Computed values

r2SCAN predicts that Y8Se3S4 in C2/m has an Y 4d partial density of states at the Fermi level per eV per Y atom of 0.66, a Se 4p partial density of states at the Fermi level per eV per Se atom of 0.065 and a S 3p partial density of states at the Fermi level per eV per S atom of 0.056. r2SCAN predicts that the Y-Zn-Sn compound Y3Zn4Sn4 in Immm, No. 71 has a formation energy per atom of -0.43 eV per atom. r2SCAN predicts that the Sc-Zr-Al compound Sc4ZrAl in Cmmm, No. 65 has an average Sc Bader charge of 0.67 e, an average Zr Bader charge of -0.80 e and an average Al Bader charge of -1.88 e. r2SCAN predicts that the La-Mg-Rh-Au compound La2Mg4RhAu in Amm2, No. 38 has an intraband plasma frequency of 2.93 eV, an rms electron group velocity at E_F of 3.90 ×10⁵ m/s, an electrical resistivity times electron MFP of 23.9 ×10⁻¹⁶ Ω m², a lowest Drude plasma frequency of 2.10 eV, a largest principal plasma frequency of 3.78 eV and a resistivity–mean free path product along the best axis of 15.3 ×10⁻¹⁶ Ω m².